DFT results

compound	symmetry	case	theory	remark	net moment [μB per atom]
WRu$_3$Co$_2$ intermetallic	P-6m2	-	GGA-PBEsol	-	0.38
manganese disilicide	P6$_2$22	-	r²SCAN+rVV10	-	0.33
Zr$_2$VSi$_2$Ge	Cmmm	-	r²SCAN	-	0.19
KRuF6	P312	-	GGA-PBEsol	-	0.38
TiRuNiAl	F-43m	on the lattice of TiFeNiAl	GGA-PBEsol	-	0.00
TiIrCoAl intermetallic	F-43m	-	LDA	-	0.21
MnFePt$_2$ intermetallic	I-4m2	-	PBEsol+SOC	-	0.13
MgMnCo$_2$ intermetallic	P4/mmm	-0.75% biaxial strain in the (001) plane	HSE03	doubtful: it relaxed to a cell whose proportions differ from the given one's by over 8%	1.91
GdIr2Ga2	I4/mmm	-	GGA-PBEsol	-	1.42
Heusler GdPd$_2$In	-	+2% biaxial strain in the (001) plane	WC	-	1.79
Sc2HfCo3	P4/mmm	-	HSEsol	-	0.21
Sc3MnIn2	P4/mmm	-	PBEsol+SOC	doubtful: the run may have ended in a false, metastable or unconverged electronic or spin state	0.07
NiMnCr$_4$Se$_8$ (nickel manganese chromium selenide)	F-43m	-	mBEEF	-	1.31
trimanganese silicide	Pm-3n	-	GGA-PBEsol	-	0.39
PbCr$_2$O$_6$ (lead chromium oxide)	P-31m	-	LDA	-	0.23
Fe$_2$Pt$_3$Ni intermetallic	C2/m	-	rVV10	-	1.25